## monoclinic AlHg2In3Se8 (C2, no. 5)
PET-OMAD-S (machine-learned potential) results
v_t (polycrystal): 1.631 km s⁻¹
Debye characteristic temperature from elastic data: 179.4 K

## monoclinic Al6PSb5 (Pm, no. 6)
PET-OMat-S (machine-learned potential) results
v_t (polycrystal): 2.753 km s⁻¹
Debye characteristic temperature from elastic data: 298.4 K

## orthorhombic Mg2Na4S3Se (Fmm2, no. 42)
MACE-MPA-0 (machine-learned potential) results
v_t (polycrystal): 2.627 km s⁻¹
Debye characteristic temperature from elastic data: 292.6 K

## orthorhombic P2SbY3 (Immm, no. 71)
MACE-MPA-0 (machine-learned potential) results
v_t (polycrystal): 3.189 km s⁻¹
Debye characteristic temperature from elastic data: 359.3 K

## monoclinic CdMgO3Zn (P2_1/m, no. 11)
PBEsol results
v_t (polycrystal): 3.056 km s⁻¹
Debye characteristic temperature from elastic data: 462.4 K

## orthorhombic GaInS2 (Pmn2_1, no. 31)
PBEsol results
v_t (polycrystal): 2.274 km s⁻¹
Debye characteristic temperature from elastic data: 269.8 K

## orthorhombic Ge3Sn (Fmm2, no. 42)
PBEsol results
v_t (polycrystal): 2.285 km s⁻¹
Debye characteristic temperature from elastic data: 252.4 K

## cubic GaIn3P4 (P-43m, no. 215)
PBEsol results
v_t (polycrystal): 2.781 km s⁻¹
Debye characteristic temperature from elastic data: 320.3 K

## trigonal BaNb3O9Sr2 (P-3m1, no. 164)
MACE-MPA-0 (machine-learned potential) results
v_t (polycrystal): 3.534 km s⁻¹
Debye characteristic temperature from elastic data: 490.2 K

## triclinic As3Nb4O16P (P1, no. 1)
SevenNet-0 (machine-learned potential) results
v_t (polycrystal): 2.575 km s⁻¹
Debye characteristic temperature from elastic data: 353.6 K

## tetragonal AsPTe2Th2 (P-4m2, no. 115)
r²SCAN results
v_t (polycrystal): 2.116 km s⁻¹
Debye characteristic temperature from elastic data: 233.9 K

## orthorhombic GeMg6SiSn (Imm2, no. 44)
PBEsol results
v_t (polycrystal): 3.619 km s⁻¹
Debye characteristic temperature from elastic data: 420.2 K

## trigonal CdMg3S3Se3Zn2 (P31m, no. 157)
SevenNet-0 (machine-learned potential) results
v_t (polycrystal): 2.270 km s⁻¹
Debye characteristic temperature from elastic data: 261.6 K

## triclinic AlInN10Sc8 (P-1, no. 2)
MACE-MPA-0 (machine-learned potential) results
v_t (polycrystal): 5.474 km s⁻¹
Debye characteristic temperature from elastic data: 802.5 K

## TiCo6Si2Ge4 (P-6m2)
PET-OMat-S (machine-learned potential) results
v_t (polycrystal): 3.754 km s⁻¹
Debye characteristic temperature from elastic data: 534.0 K

## cubic As3Co4SbTi4 (P-43m, no. 215)
MACE-MPA-0+D3(BJ) (machine-learned potential) results
v_t (polycrystal): 3.395 km s⁻¹
Debye characteristic temperature from elastic data: 457.8 K

## cubic Ni3PtSi4Ti4 (P-43m, no. 215)
PET-OMat-S (machine-learned potential) results
v_t (polycrystal): 3.769 km s⁻¹
Debye characteristic temperature from elastic data: 504.4 K

## triclinic Ge3N4O2Si (P1, no. 1)
SevenNet-l3i5 (machine-learned potential) results
v_t (polycrystal): 3.913 km s⁻¹
Debye characteristic temperature from elastic data: 539.8 K

## rhombohedral LiNa3Nb4O12 (R3, no. 146)
SevenNet-l3i5 (machine-learned potential) results
v_t (polycrystal): 2.464 km s⁻¹
Debye characteristic temperature from elastic data: 357.8 K

## orthorhombic EuGe2Si2Sr (Imm2, no. 44)
PET-OMat-S (machine-learned potential) results
v_t (polycrystal): 2.032 km s⁻¹
Debye characteristic temperature from elastic data: 236.5 K

## Mg2Cd2HgSSe4 (Pm)
PET-OMAD-S (machine-learned potential) results
v_t (polycrystal): 1.643 km s⁻¹
Debye characteristic temperature from elastic data: 184.6 K

## tetragonal As4Cd2GeSi (I-4, no. 82)
PBE results
v_t (polycrystal): 2.377 km s⁻¹
Debye characteristic temperature from elastic data: 267.0 K

## monoclinic LuO7ScSi2 (C2, no. 5)
SevenNet-l3i5 (machine-learned potential) results
v_t (polycrystal): 3.754 km s⁻¹
Debye characteristic temperature from elastic data: 542.5 K

## orthorhombic F8Mg3Zn (Immm, no. 71)
SevenNet-l3i5 (machine-learned potential) results
v_t (polycrystal): 3.616 km s⁻¹
Debye characteristic temperature from elastic data: 531.1 K

## trigonal AlGaI6O18 (P3, no. 143)
SevenNet-l3i5 (machine-learned potential) results
v_t (polycrystal): 1.823 km s⁻¹
Debye characteristic temperature from elastic data: 243.8 K

## orthorhombic Cd4HgSTe4 (Imm2, no. 44)
PET-MAD-S 1.6 (machine-learned potential) results
v_t (polycrystal): 1.470 km s⁻¹
Debye characteristic temperature from elastic data: 153.3 K

## Mg2Cd2Zn3HgTe8 (Cm)
PET-MAD-S 1.6 (machine-learned potential) results
v_t (polycrystal): 1.730 km s⁻¹
Debye characteristic temperature from elastic data: 181.3 K

## rhombohedral AlF6Ga (R-3, no. 148)
PBE results
v_t (polycrystal): 3.706 km s⁻¹
Debye characteristic temperature from elastic data: 522.1 K

## monoclinic Ba2Co3O6Sr (C2, no. 5)
PET-OMat-S (machine-learned potential) results
v_t (polycrystal): 2.327 km s⁻¹
Debye characteristic temperature from elastic data: 303.7 K

## Ti2Ta2NbVC6 (Amm2)
SevenNet-0 (machine-learned potential) results
v_t (polycrystal): 3.823 km s⁻¹
Debye characteristic temperature from elastic data: 579.5 K

## orthorhombic Ca3Si8Sr (C222, no. 21)
PET-OMAD-S (machine-learned potential) results
v_t (polycrystal): 3.646 km s⁻¹
Debye characteristic temperature from elastic data: 439.6 K

## monoclinic Cd2MgS3TeZn (Pm, no. 6)
PET-MAD-S 1.6 (machine-learned potential) results
v_t (polycrystal): 2.004 km s⁻¹
Debye characteristic temperature from elastic data: 228.3 K